DFT results

Crystal  System  Functional  Remark  Result
a-In-Ga-O (cation ratio In:Ga = 1:2)  O atom (bonded to 2 In and 1 Ga; 2.79 Å from the defect) at an O vacancy holding one H (charge -1; as H on metal; the missing O was bonded to 4 In; nearest metals In at 2.0 Å, In at 2.1 Å, In at 2.2 Å, In at 2.8 Å and Ga at 3.3 Å)  LAK on r²SCAN geometries  such values missed their lab check; a learned potential made the glass; metals trap two of the electrons, and in HSE06 such forms are almost never as stable as charge +1  C_Q(¹⁷O) 4.21 MHz
a-In-Ga-O (cation ratio In:Ga = 1:1)  O atom (bonded to 2 In and 1 Ga; 3.54 Å from the defect) at an O vacancy holding two H (charge +2; as one H on metal and a hydroxyl; the missing O was bonded to 2 In and 1 Ga; nearest metals Ga at 1.9 Å, In at 2.3 Å, In at 2.3 Å, Ga at 3.6 Å and In at 3.7 Å)  LAK on r²SCAN geometries  such values missed their lab check; a learned potential made the glass  C_Q(¹⁷O) 5.00 MHz
a-In-Ga-O (cation ratio In:Ga = 1:5)  O atom (neighbours Ga at 1.86 Å (which has 4 O), Ga at 1.87 Å (5 O), Ga at 1.90 Å (4 O); 2.49 Å from the defect) at an O vacancy holding one H (charge +1; as H on metal; the missing O was bonded to 3 Ga; nearest metals Ga at 1.8 Å, Ga at 2.2 Å, Ga at 2.3 Å, Ga at 2.8 Å and Ga at 3.4 Å)  LAK on r²SCAN geometries  such values missed their lab check; a learned potential made the glass  C_Q(¹⁷O) 5.00 MHz; quadrupolar asymmetry parameter η_Q 0.51
In-Ga-Zn oxide (amorphous, 5:1:6 metal atomic ratio)  O atom (bonded to 2 In and 2 Zn; 3.10 Å from the defect) at interstitial H (charge -1; as a hydroxyl; nearest metals Zn at 2.4 Å, Zn at 2.5 Å, In at 2.7 Å, Zn at 2.9 Å and Zn at 3.3 Å)  HSE06 on r²SCAN geometries  such values missed their lab check; a learned potential made the glass; it may ionize in a larger cell; metals trap two of the electrons, and in HSE06 such forms are almost never as stable as charge +1; the sign means little, as η is near 1  C_Q(¹⁷O) 1.01 MHz
In-Ga-Zn oxide (amorphous, 3:1:2 metal atomic ratio)  O atom (bonded to 1 In, 1 Ga and 2 Zn; to 1 In, 1 Ga and 1 Zn without the defect; 3.52 Å from the defect) at interstitial H (charge +1; as a hydroxyl; nearest metals Zn at 2.4 Å, In at 2.7 Å, In at 2.7 Å, In at 2.7 Å and Ga at 3.4 Å)  DFT (r2SCAN)  such values missed their lab check; a learned potential made the glass  C_Q(¹⁷O) 3.03 MHz; quadrupolar asymmetry parameter η_Q 0.58
In-Ga-Zn oxide (amorphous, 10:1:1 metal atomic ratio)  O atom (bonded to 3 In and 1 Ga; 2.97 Å from the defect) at an O vacancy (charge 0; the missing O was bonded to 4 In; nearest metals In at 1.7 Å, In at 2.3 Å, In at 2.6 Å, In at 2.7 Å and Ga at 3.4 Å)  DFT (r2SCAN)  such values missed their lab check; a learned potential made the glass; it may ionize in a larger cell  C_Q(¹⁷O) 1.23 MHz; quadrupolar asymmetry parameter η_Q 0.40
a-InGaZnO4 at a low density of 5.53 g/cm³  O atom (bonded to 2 Ga and 1 Zn; 3.85 Å from the defect) at an O vacancy (charge 0; the missing O was bonded to 1 In, 1 Ga and 2 Zn; nearest metals In at 1.9 Å, Zn at 2.0 Å, Zn at 2.2 Å, Ga at 2.3 Å and Zn at 3.6 Å)  LAK on r²SCAN geometries  such values missed their lab check; a learned potential made the glass  C_Q(¹⁷O) 4.19 MHz
a-In-Zn-O (cation ratio In:Zn = 1:1)  O atom (of a hydroxyl; neighbours Zn at 2.01 Å (which has 4 O), In at 2.15 Å (5 O), In at 2.23 Å (7 O); H at 0.997 Å; 1.0 Å from the defect) at interstitial H (charge -1; as a hydroxyl; nearest metals Zn at 2.4 Å, Zn at 2.5 Å, In at 2.5 Å, In at 2.6 Å and In at 2.7 Å)  HSE06 on r²SCAN geometries  such values missed their lab check; a learned potential made the glass; it may ionize in a larger cell; metals trap two of the electrons, and in HSE06 such forms are almost never as stable as charge +1; includes a lasting rearrangement of the glass  C_Q(¹⁷O) -4.03 MHz; quadrupolar asymmetry parameter η_Q 0.54
amorphous In-Ga-Zn oxide (In:Ga:Zn = 2:1:1)  O atom (bonded to 3 In; 3.69 Å from the defect) at interstitial H (charge -1; as H on metal; nearest metals Ga at 1.9 Å, In at 2.0 Å, Zn at 2.5 Å, In at 3.0 Å and In at 3.1 Å)  LAK on r²SCAN geometries  such values missed their lab check; a learned potential made the glass; usually not the lowest form at this charge  C_Q(¹⁷O) 4.40 MHz
In-Ga-Zn oxide (amorphous, 1:3:6 metal atomic ratio)  O atom (bonded to 1 In, 1 Ga and 1 Zn; 3.66 Å from the defect) at interstitial H (charge +1; as a hydroxyl; nearest metals Ga at 2.4 Å, In at 2.6 Å, In at 2.6 Å, Zn at 2.7 Å and Zn at 2.9 Å)  LAK on r²SCAN geometries  such values missed their lab check; a learned potential made the glass  C_Q(¹⁷O) 3.35 MHz
amorphous In-Ga-Zn oxide (In:Ga:Zn = 2:1:3)  O atom (bonded to 1 In, 1 Ga and 2 Zn; 2.82 Å from the defect) at interstitial H (charge +1; as a hydroxyl; nearest metals Zn at 2.5 Å, Zn at 2.5 Å, In at 2.7 Å, Zn at 2.7 Å and In at 3.0 Å)  LAK on r²SCAN geometries  such values missed their lab check; a learned potential made the glass; the sign means little, as η is near 1  C_Q(¹⁷O) -3.39 MHz
a-In-Zn-O (cation ratio In:Zn = 1:3)  O atom (bonded to 4 Zn; 3.29 Å from the defect) at an O vacancy holding two H (charge +2; as one H on metal and a hydroxyl; the missing O was bonded to 1 In and 3 Zn; nearest metals Zn at 1.9 Å, Zn at 1.9 Å, In at 2.4 Å, Zn at 2.5 Å and Zn at 3.0 Å)  LAK on r²SCAN geometries  such values missed their lab check; a learned potential made the glass  C_Q(¹⁷O) 0.75 MHz
amorphous In-Ga-Zn oxide (In:Ga:Zn = 4:2:3)  O atom (bonded to 1 Ga and 3 Zn; 3.93 Å from the defect) at an O vacancy holding two H (charge +2; as one H on metal and a hydroxyl; the missing O was bonded to 2 In and 2 Ga; nearest metals Ga at 1.8 Å, Ga at 2.2 Å, In at 2.4 Å, In at 2.5 Å and Zn at 3.5 Å)  DFT (r2SCAN)  such values missed their lab check; a learned potential made the glass  C_Q(¹⁷O) 4.36 MHz; quadrupolar asymmetry parameter η_Q 0.72
amorphous In-Zn oxide (In:Zn = 1:2)  O atom (bonded to 1 In and 3 Zn at 1.95 to 2.27 Å) (the higher in coupling of 2 such), defect-free, quenched sample 2  LAK on r²SCAN geometries  such values missed their lab check; a learned potential made the glass  C_Q(¹⁷O) -2.18 MHz
In-Ga-Zn oxide (amorphous, 1:1:2 metal atomic ratio)  O atom (bonded to 2 Ga and 1 Zn at 1.83 to 1.93 Å), defect-free, quenched sample 5  LAK on r²SCAN geometries  such values missed their lab check; a learned potential made the glass  C_Q(¹⁷O) 4.40 MHz
amorphous In-Ga oxide (In:Ga = 3:1)  O atom (bonded to 2 In and 1 Ga at 1.83 to 2.31 Å), defect-free, quenched sample 1  LAK on r²SCAN geometries  such values missed their lab check; a learned potential made the glass  C_Q(¹⁷O) 4.41 MHz
amorphous In-Ga-Zn oxide (In:Ga:Zn = 3:1:1)  O atom (bonded to 3 In; 2.07 Å from the defect) at interstitial H (charge +1; as a hydroxyl; nearest metals In at 2.6 Å, In at 2.7 Å, Zn at 2.9 Å, In at 2.9 Å and In at 3.1 Å)  HSE06 on r²SCAN geometries  such values missed their lab check; a learned potential made the glass  C_Q(¹⁷O) 5.65 MHz
In-Ga-Zn oxide (amorphous, 1:2:1 metal atomic ratio)  O atom (bonded to 2 Ga and 1 Zn; 2.41 Å from the defect) at an O vacancy holding two H (charge +2; as one H on metal and a hydroxyl; the missing O was bonded to 1 In, 2 Ga and 1 Zn; nearest metals Ga at 1.7 Å, Ga at 2.2 Å, In at 2.4 Å, Zn at 2.5 Å and Zn at 3.6 Å)  LAK on r²SCAN geometries  such values missed their lab check; a learned potential made the glass  C_Q(¹⁷O) 5.45 MHz
amorphous Ga2O3  O atom (bonded to 3 Ga at 1.83 to 1.93 Å), defect-free, quenched sample 4  HSE06 on r²SCAN geometries  such values missed their lab check; a learned potential made the glass  C_Q(¹⁷O) 5.03 MHz
In-Ga-Zn oxide (amorphous, 5:1:3 metal atomic ratio)  O atom (bonded to 2 In and 2 Zn at 1.94 to 2.26 Å), defect-free, quenched sample 4  LAK on r²SCAN geometries  such values missed their lab check; a learned potential made the glass  C_Q(¹⁷O) -0.77 MHz
In-Ga-Zn oxide (amorphous, 2:1:2 metal atomic ratio)  O atom (bonded to 1 Ga and 2 Zn; to 1 Ga and 3 Zn without the defect; 3.24 Å from the defect) at interstitial H (charge -1; as H on metal; nearest metals Zn at 1.6 Å, In at 2.1 Å, Zn at 2.5 Å, Ga at 2.5 Å and Zn at 3.2 Å)  LAK on r²SCAN geometries  such values missed their lab check; a learned potential made the glass; usually not the lowest form at this charge; includes a lasting rearrangement of the glass  C_Q(¹⁷O) 3.95 MHz
amorphous In2O3  O atom (bonded to 4 In; 3.02 Å from the defect) at an O vacancy holding one H (charge +1; as H on metal; the missing O was bonded to 3 In; nearest metals In at 1.6 Å, In at 2.2 Å, In at 2.4 Å, In at 3.1 Å and In at 3.8 Å)  DFT (r2SCAN)  such values missed their lab check; a learned potential made the glass; includes a lasting rearrangement of the glass  C_Q(¹⁷O) 2.07 MHz; quadrupolar asymmetry parameter η_Q 0.57
In-Ga-Zn oxide (amorphous, 4:1:1 metal atomic ratio)  O atom (bonded to 2 In, 1 Ga and 1 Zn; 2.87 Å from the defect) at an O vacancy (charge 0; the missing O was bonded to 1 In and 2 Ga; nearest metals Ga at 1.4 Å, In at 1.9 Å, Ga at 2.0 Å, In at 3.5 Å and In at 3.6 Å)  LAK on r²SCAN geometries  such values missed their lab check; a learned potential made the glass; the sign means little, as η is near 1  C_Q(¹⁷O) 2.83 MHz
amorphous Ga-Zn oxide (Ga:Zn = 1:2)  O atom (bonded to 1 Ga and 2 Zn at 1.84 to 1.96 Å), defect-free, quenched sample 2  DFT (r2SCAN)  such values missed their lab check; a learned potential made the glass  C_Q(¹⁷O) 2.80 MHz; quadrupolar asymmetry parameter η_Q 0.74
amorphous In-Zn oxide (In:Zn = 1:5)  O atom (bonded to 4 Zn; 3.90 Å from the defect) at interstitial H (charge +1; as a hydroxyl; nearest metals Zn at 2.5 Å, Zn at 2.5 Å, Zn at 2.6 Å, Zn at 2.7 Å and Zn at 2.8 Å)  DFT (r2SCAN)  such values missed their lab check; a learned potential made the glass; includes a lasting rearrangement of the glass  C_Q(¹⁷O) 1.50 MHz; quadrupolar asymmetry parameter η_Q 0.81
In-Ga-Zn oxide (amorphous, 2:2:1 metal atomic ratio)  O atom (bonded to 2 In, 1 Ga and 1 Zn at 1.85 to 2.35 Å), defect-free, quenched sample 3  HSE06 on r²SCAN geometries  such values missed their lab check; a learned potential made the glass  C_Q(¹⁷O) -2.05 MHz